Simulation summary

Within r2SCAN, a Ge substitutional on Si complexed with a P substitutional on Si in beta-Si₃N₄ (net spin 0 μB at charge -1 and 1 μB at charge -2, in a metastable form at charge -2) (remark: it has rearranged away from the named sites; one charge is never the lowest (negative U); such energies were too low in their lab check) is found to have a Franck-Condon photoionization energy for electron release from charge -2 of 1.75 eV and an E_em^vert (h⁺ capture, initial q = -2) of 3.24 eV.
The reaction N-H* + BCl3 → N-BCl2* + HCl (first ligand exchange) on α-cristobalite SiO₂(101) slab with 4.9 surface NH₂ sites per nm² (1.63 nm² cell) was studied in HSE06-D3(BJ)//r2SCAN+rVV10 with a CCSD(T) cluster correction (remark: not checked against measurements; the surface is metastable, as it has a lower form), where its initial-state adsorption energy ΔE_ads (negative if energetically favourable) equals -1.67 eV, its reaction energy after byproduct desorption, relative to the separated reactants equals -0.69 eV, its reaction energy ΔE from non-interacting reactants to adsorbed products, desorption not included equals -1.06 eV and its desorption energy E_des of the gaseous product equals 0.38 eV.
Within r2SCAN, Ru at the Σ17 (410)[001] symmetric tilt grain boundary in fcc Cu (one solute atom per 0.79 nm²) (remark: only its sign was checked against measurements) is found to have a Rice-Wang change in work of separation per solute atom, solute at its most stable site on either fracture surface (negative if embrittling) of 0.25 eV and a segregation-induced change in ideal work of fracture per unit area, solute at its most stable site on either fracture surface of 0.05 J m-2.
Within rev-vdW-DF2//r2SCAN+rVV10, GeH₄ on hydroxylated w-ZnO(0001) with 5.6 bridge-bonded OH per nm² (coverage 0.92 per nm², intact) (remark: not checked against measurements; the slab has an unscreened polarization field) is found to have an electronic adsorption energy ΔE_ads, exothermic negative of -0.26 eV.